When one Ar atom in amorphous Si4O5N2 network (lowest-energy site in one cell, centered 2.71 Å from the nearest atom of the pristine glass, shortest contact Ar–O 2.85 Å) is calculated with PBE0-D3(BJ) on r2SCAN+rVV10 geometries (remark: not checked against measurements; a learned potential made the glass), the solution energy (from the free gas, negative if bound) is 0.04 eV. We ran r2SCAN+rVV10 on SiMe3(NMe2) adsorbed on Si(100)-(2×1), with one Cl on each dimer atom (non-dissociative adsorption, θ = 0.85 nm⁻²) and found that its shortest nonbonded distance from adsorbate N to surface Cl is 3.04 Å. We ran DFT (r2SCAN) on an O atom (bonded to 1 In, 1 Ga and 1 Zn; 2.84 Å from the defect) at an O vacancy holding two H (charge 0; as two H on metals; the missing O was bonded to 2 In and 1 Zn; nearest metals In at 2.0 Å, Zn at 2.3 Å, In at 2.4 Å, Ga at 2.8 Å and Ga at 3.4 Å) in amorphous phase of In-Ga-Zn-O with 3:2:1 cation stoichiometry (remark: not checked against measurements; a learned potential made the glass; with the core hole its sign may differ) and found that its initial-state O 1s binding-energy shift (relative to its element's mean in the defect-free film) is -0.29 eV and its initial-state O 1s binding-energy shift (relative to the same atom without the defect) is 0.36 eV. We ran r2SCAN-D4//ωB97X-D3(BJ) on the gas-phase dissociative electron attachment e⁻ + Hf(NMe2)2(OMe) → Hf(NMe2)2 + OCH3⁻ (remark: not checked against measurements) and found that its thermochemical threshold energy at 0 K is 3.75 eV. We ran B2GP-PLYP-D3(BJ)//ωB97X-D3(BJ) on gaseous SeMe(iPr) (name: isopropyl(methyl)selenium) (remark: not checked against measurements) and found that its adiabatic ionization energy is 8.00 eV. When the gas-phase dissociative electron attachment e⁻ + HfCp(NH2)3 → Hf(NH2)3⁻ + Cp is calculated with B2GP-PLYP-D3(BJ)//ωB97X-D3(BJ) (remark: not checked against measurements), the thermochemical threshold energy at 0 K is 4.18 eV. We ran DFT (LDA) on nonpolar layered hexagonal Al0.75Sc0.25N in which the layers are held flat, magnesium substitutes for 6.25% of the cations and 2.08% of the nitrogen sites are left empty to compensate (fully relaxed, single Al33Sc12Mg3N47 SQS) (remark: the same calculation in HSE06 missed its lab check) and found that its calculated band gap (counting any defect levels) is 0.59 eV. We ran PBE0-D3(BJ) on the gas-phase reaction Co(nacnac)2 → Co(nacnac) + nacnac (nacnac: N,N'-dimethyl-2,4-pentanediiminato) (remark: not checked against measurements) and found that its bond dissociation enthalpy at 298 K is 428.5 kJ/mol and its reaction entropy at 298 K and 1 bar is 221 J/(mol K). We ran HSE06 on r2SCAN+rVV10 geometries on antipolar orthorhombic (Pbca) Hf0.5Zr0.5O2 doped with 25 cat.% Ti (fully relaxed, single Hf12Zr12Ti8O64 SQS) (remark: not checked against measurements) and found that its highest filled level relative to the polar Pca21 phase's (aligned at the anions) is -0.08 eV and its lowest empty level relative to the polar Pca21 phase's (aligned at the anions) is -0.20 eV. When B on Al's site next to Li on Al's site in wurtzite AlN (space group P63mc) (in its lowest form at each charge) is calculated with DFT (r2SCAN) (remark: not checked against measurements), the lowest principal value of the elastic dipole (positive if it expands the crystal) (charge -1, Fermi level at the valence band top) is -14.6 eV, the middle principal value of the elastic dipole (positive if it expands the crystal) (charge -1, Fermi level at the valence band top) is -5.7 eV and the highest principal value of the elastic dipole (positive if it expands the crystal) (charge -1, Fermi level at the valence band top) is -2.3 eV. When the reaction imidazole → N2C3H3* + H* (by N-H scission, opening one of the surface's Si-O bonds) on amorphous SiO2 with 4.1 OH/nm² (1.45 nm² periodic slab, gas held at 10 Pa) is calculated with transition-state theory on rev-vdW-DF2//r2SCAN+rVV10 (remark: this method missed its lab check on sticking probabilities; one patch of a glass that a learned potential made; the slab has a lower form; with estimated vibrations), the log10 of the rate constant of the reaction from the adsorbed state in s⁻¹ (250 °C) is -9.8. We ran PBEsol on r2SCAN+rVV10 geometries on rutile-type TiO2 with 2 substitutional Al on the Ti sublattice and 1 vacancy on the O sublattice per 16-formula-unit cell (lowest arrangement found, (101) film clamped to the lattice of IrO2, space group Cm, the ideal rutile cell's axes) (remark: not checked against measurements; the rutile cell can't hold a distortion that may lower it; functionals give different space groups; for one orientation of the dopants) and found that its mean Born effective charge of Al along a is 3.96 e, its mean Born effective charge of Al along b is 3.87 e, its mean Born effective charge of Al along c is 3.46 e, its mean Born effective charge of Ti along a is 5.65 e, its mean Born effective charge of Ti along b is 5.41 e and its mean Born effective charge of Ti along c is 7.11 e. We ran ωB97M-V//ωB97X-D3(BJ) on SeO(OH)⁺ → Se(OH)⁺ + O (gas phase) (remark: not checked against measurements) and found that its dissociation energy at 0 K is 4.12 eV. When O vacancy in the vicinity of the a-InGaZn4O7/a-Al2O3 interface (a-InGaZn4O7 side, 5.0 Å from interface 2, local coordination 1 Ga + 3 In + 1 Zn) is calculated with HISS (remark: one site in one model; a metastable level in HSE06; the glass itself may hold the carrier; the same calculation in HSE06 missed its lab check), the transition level above valence band of amorphous InGaZn4O7 (+1/0) is 2.85 eV. We ran DFT (PBEsol) on migration of the Ta_{Ir}–V_{Ir} pair in fcc Ir (path: the lowest for long-range travel) (remark: a rival form or path lies close; this method missed its lab check) and found that its migration volume (positive if pressure raises the barrier) is 3.2 Å³, its slope of the migration barrier with tensile biaxial strain in the (111) plane (minimum over orientations) is -165 meV/%, its slope of the migration barrier with tensile biaxial strain in the (111) plane (maximum over orientations) is -64 meV/%, its slope of the migration barrier with tensile strain under uniaxial stress along [100] (minimum over orientations) is -204 meV/% and its slope of the migration barrier with tensile strain under uniaxial stress along [100] (maximum over orientations) is 75 meV/%. We ran DFT (PBEsol) on the Σ49 (9-14)[11-2] symmetric tilt grain boundary in bcc Ta (remark: the same calculation in r2SCAN missed its lab check; may depend on the cell's size) and found that its grain boundary energy is 1.457 J/m². When the etch step (*Ge)(*GeH)(*Si)Si(OH) + H2O(g) + H2O(g) → (*Ge)(*GeH)Si(OH)2 + *SiH + H2O(g) (H2O breaking the Si-Si back bond, with a second H2O as the proton's relay) on (2×1) Si0.5Ge0.5(100) with one hydrogen atom chemisorbed on each atom of the surface dimers (Si site with initial bond lengths Si–O 1.66 Å, Si–Si 2.36 Å, Si–Ge 2.41 and 2.47 Å, cleavage of the 2.36 Å bond, 1.22 nm² surface cell) is calculated with HSE06-D3(BJ)//r2SCAN+rVV10 (remark: r2SCAN+rVV10 missed its lab check on barriers; one random arrangement of the alloy), the activation barrier (from the adsorbed state) is 1.62 eV, the transition-state energy (relative to the separated reactants) is 0.72 eV and the reverse barrier (from the adsorbed products) is 1.44 eV. We ran DFT (r2SCAN) on an O atom (bonded to 1 In, 2 Ga and 1 Zn; 3.85 Å from the defect) at interstitial H (charge +1; as a hydroxyl; nearest metals Zn at 2.5 Å, Zn at 2.6 Å, Ga at 2.7 Å, In at 2.7 Å and In at 2.9 Å) in amorphous phase of In-Ga-Zn-O with 2:2:1 cation stoichiometry (remark: such values missed their lab check; a learned potential made the glass) and found that its quadrupole coupling C_Q of ¹⁷O is 1.32 MHz and its field-gradient asymmetry η is 0.87. When the open [11-2] step on the (111) surface of cubic Al (space group Fm-3m) (no reconstruction, monolayer-high, from the (132) vicinal surface with 5.7 Å wide terraces) is calculated with DFT (PBEsol) (remark: rough, as it depends on the slab's thickness; such dipoles came out smaller than the few measured ones), the step dipole moment per period (positive if it lowers the work function) is -0.062 D. When gaseous InH(NH3) (name: amminehydridoindium) is calculated with ωB97M-V//ωB97X-D3(BJ) (remark: not checked against measurements), the vertical ionization energy is 7.16 eV, the adiabatic ionization energy is 6.92 eV, the adiabatic electron affinity (the anion is in loosely held pieces) is 0.06 eV and the anion vertical detachment energy (the anion is in loosely held pieces) is 0.38 eV. When AlH2(N(CH3)2)/NiAl(110) (Al/Ni termination) is calculated with optB88-vdW//rev-vdW-DF2 (remark: the same calculation in rev-vdW-DF2 missed its lab check), the adsorption energy (negative if bound) is -2.34 eV and the formation energy (against Al(s), CH4(g), NH3(g) and H2(g)) is -0.19 eV. When the gas-phase reaction IrBr4 → IrBr3 + Br is calculated with r2SCAN-D4//PBE0-D3(BJ) (remark: not checked against measurements; a ground state's spin is unsure), the bond dissociation enthalpy at 298 K is 201.9 kJ/mol. When Ti at the Σ13 (431) symmetric tilt grain boundary about [-111] in bcc Mo (substitutional at the most compressed Mo site, one solute per 1.01 nm²) is calculated with DFT (r2SCAN) (remark: this method missed its lab check), the segregation energy from a substitutional site in bulk Mo (negative if bound) is 0.38 eV. When Si on Sb's site in orthorhombic Sb2Se3 (space group Pnma) (on the 4c site with 5 Se neighbours at a mean 2.84 Å) is calculated with hybrid DFT (HSE06) (remark: not checked against measurements), the lowest stable charge is -1 e. When the reaction Ru(dmbd)(CO)3 → Ru(dmbd)(CO)3* (between the inhibitors; Ru(dmbd)(CO)3 = tricarbonyl(2,3-dimethylbutadiene)ruthenium) at a full inhibitor layer of pyridine (bound by pyridine → pyridine*; 2.5 per nm²) on bare Ru(0001) (1.57 nm² cell) is calculated with optB88-vdW//r2SCAN+rVV10 (remark: not checked against measurements; other bonds change too; the inhibitors move aside, over an unknown barrier), the reaction energy (from the separated reactants to the adsorbed products) is -2.31 eV. We ran ωB97M-V//ωB97X-D3(BJ) on the electron-induced loss of a singly charged chlorine cation from gas-phase AuCl3 leaving neutral AuCl2 and 2 free electrons (remark: not checked against measurements) and found that its thermochemical threshold energy at 0 K is 14.28 eV. We ran transition-state theory on optB88-vdW//r2SCAN+rVV10 on the reaction F* + MoCl5 → Cl* + MoFCl4 on a-Si3N4 with 4.3 F/nm² and 4.3 NH/nm² (1.16 nm² periodic slab, gas held at 10 Pa) (remark: r2SCAN+rVV10 missed its lab check on sticking probabilities; a lower path may exist; its edge-sharing tetrahedra may be unusually reactive; one patch of a glass that a learned potential made; the slab has a lower form; with estimated vibrations) and found that its log10 of the net rate per site in s⁻¹, ignoring competing reactions (150 °C) is -4.8, its log10 of the net rate per site in s⁻¹, ignoring competing reactions (250 °C) is -4.1, its log10 of the net rate per site in s⁻¹, ignoring competing reactions (350 °C) is -3.5 and its log10 of the net rate per site in s⁻¹, ignoring competing reactions (450 °C) is -3.1. We ran DFT (r2SCAN) on an O atom (bonded to 2 Ga and 1 Zn; 3.02 Å from the defect) at an O vacancy holding one H (charge +1; as H on metal; the missing O was bonded to 3 Ga; nearest metals Ga at 1.7 Å, Ga at 2.7 Å, Zn at 3.2 Å, Ga at 3.3 Å and Zn at 3.5 Å) in amorphous phase of In-Ga-Zn-O with 1:2:1 cation stoichiometry (remark: such values missed their lab check; a learned potential made the glass; the sign means little, as η is near 1) and found that its quadrupole coupling C_Q of ¹⁷O is -2.75 MHz and its field-gradient asymmetry η is 0.93. We ran transition-state theory on r2SCAN+rVV10 on one CO molecule in borophosphosilicate glass (BPSG) with 3 B and 2 P atoms per 14 Si atoms (Si28B6P4O75 cell) (remark: not checked against measurements; the glass is a bond-switching model; uncertain by an order of magnitude or more; a real film may be far more permeable; in some cells what the saddle joins is unconfirmed, or the top is approximate, as no saddle converged) and found that its log10 of the permeability in mol/(m s Pa) (dilute gas, 25 °C, median over 5 cells) is -27.8, its log10 of the permeability in mol/(m s Pa) (dilute gas, 200 °C, median over 5 cells) is -23.2, its log10 of the permeability in mol/(m s Pa) (dilute gas, 400 °C, median over 5 cells) is -20.8 and its log10 of the permeability in mol/(m s Pa) (dilute gas, 900 °C, median over 5 cells) is -18.2. We ran PBEsol on HSE06 geometries on As_{Al} in alpha-Al2O3 (space group R-3c) (charge +1, spin 1/2, about C3 symmetry, nucleus: Al with 6 O at 1.83 to 2.02 Å, 2.73 Å from the atom with the most spin) (remark: this charge is never the stable one; the isotropic part lacks core polarization) and found that its isotropic ²⁷Al hyperfine coupling a is -3.08 MHz and its axial ²⁷Al hyperfine coupling b (A∥ = a + 2b) is 0.51 MHz. We ran DFT (r2SCAN) on a Zn atom (bonded to 4 O; 3.43 Å from the defect) at an O vacancy holding two H (charge 0; as two H on metals; the missing O was bonded to 3 In and 1 Zn; nearest metals Zn at 1.9 Å, In at 2.2 Å, In at 2.2 Å, In at 2.3 Å and Ga at 3.1 Å) in a-InGaZnO4 (cooling rate 3 K/ps) (remark: such values missed their lab check; a learned potential made the glass) and found that its quadrupole coupling C_Q of ⁶⁷Zn is 41.3 MHz and its field-gradient asymmetry η is 0.57. We ran ωB97M-V/SMD//B3LYP-D4 on attack by HF(aq) on the SiON model cluster Si(NH2)2(OH)-OSiH3 with rupture of the Si–O bond (3 added explicit waters, c(etchant) = 1 mol/L, along the associative path) (remark: this method missed its lab check) and found that its electronic energy of the third intermediate relative to the separated reactants (adduct) is -128.8 kJ/mol, its electronic energy of the fourth transition state relative to the separated reactants (Si-F forms) is -90.3 kJ/mol, its electronic energy of the fourth intermediate relative to the separated reactants (adduct) is -153.3 kJ/mol, its electronic energy of the fifth transition state relative to the separated reactants (Si-O breaks) is -74.8 kJ/mol and its electronic energy of the product complex relative to the separated reactants is -113.6 kJ/mol.